Calculated properties

When the (11-20) Co<sub>3</sub>Cu surface (space group R-3m) (6.1 Å slab) is calculated with HISS (remark: doubtful: it includes the strain energy of another functional's geometry), the surface energy γ is 1.5 J/m2.
When the (010) La<sub>3</sub>RuTe surface (space group C2/m) (6.5 Å slab) is calculated with r2SCAN meta-GGA, the D(E) averaged from about 0.2 eV below to about 0.2 eV above E<sub>F</sub> is 0.900 states/eV per atom.
When the (010) V<sub>5</sub>Ru<sub>6</sub>Si surface (space group Cmmm) (12.7 Å slab) is calculated with r2SCAN meta-GGA, the work function is 4.8 eV.
We ran r2SCAN meta-GGA on the (010) Ca<sub>2</sub>AgCu<sub>2</sub> surface (space group C2/c) (11.1 Å slab) and found that its D(E) averaged from about 0.2 eV below to about 0.2 eV above E<sub>F</sub> is 0.493 states/eV per atom.
When ordered Zr<sub>0.5</sub>Ti<sub>0.5</sub>PtSi (space group Pmc2<sub>1</sub>) is calculated with DFT-LDA (remark: doubtful: the average over energy may be far from the value at the Fermi level itself, and can even change the other way), the D(E) averaged from about 0.4 eV below to about 0.4 eV above E<sub>F</sub> is 0.398 states/eV per atom.
We ran TM on Hf<sub>3</sub>Ti<sub>2</sub>VN<sub>6</sub> (space group P3m1) and found that its D(E) averaged from about 0.4 eV below to about 0.4 eV above E<sub>F</sub> is 0.454 states/eV per atom.
We ran HISS on a neutral Sr interstitial in SrRu2IrGa4 (space group R-3m) (32-atom cell) and found that its D(E) averaged from about 0.4 eV below to about 0.4 eV above E<sub>F</sub> is 0.359 states/eV per atom.
We ran DFT (PBEsol) on Sr<sub>3</sub>Mg<sub>2</sub>Au<sub>3</sub>Sn (space group Amm2) and found that its cell volume per atom is 26 Å3/atom.
When the (100) ordered In<sub>0.2</sub>Ga<sub>0.8</sub>As<sub>0.8</sub>Sb<sub>0.2</sub> surface (space group Imm2) (8.3 Å slab) is calculated with HSE06 hybrid DFT, the ionization potential (IP) is 5.1 eV.
When Cu<sub>4</sub>SnPb<sub>7</sub> (space group P-43m) is calculated with HISS (remark: doubtful), the D(E) averaged from about 0.4 eV below to about 0.4 eV above E<sub>F</sub> is 0.517 states/eV per atom.
When the (100) BaAgSF surface (space group P4/nmm) (8.4 Å slab) is calculated with HSE06 hybrid DFT, the theoretical E<sub>gap</sub> is 2.4 eV.
We ran LAK on Ti3Pd2PtIn3 (space group P-62m) (remark: doubtful: it includes the strain energy of another functional's geometry) and found that its energy relative to the composition-weighted average of TiPdIn and TiPtIn in their P-62m forms is 7.062 meV per atom.
When the (101) surface of SrLa4 (space group I4/mmm) (11.0 Å film) is calculated with r2SCAN meta-GGA, the work function is 2.8 eV.
We ran r2SCAN meta-GGA on ordered Pd<sub>3</sub>Te<sub>0.25</sub>Se<sub>0.25</sub>S<sub>0.5</sub> (space group Imm2) (remark: doubtful: it relaxed to a cell whose proportions differ from the given one's by over 8%) and found that its cell volume per atom is 17 Å3/atom.
When the (001) antiferroelectric sodium cyanide surface (4.9 Å slab) is calculated with DFT (PBEsol), the ionization potential (IP) is 7.0 eV.
When RhPt2Al4 (space group C2/m) is calculated with r2SCAN meta-GGA, the cell volume per atom is 15 Å3/atom.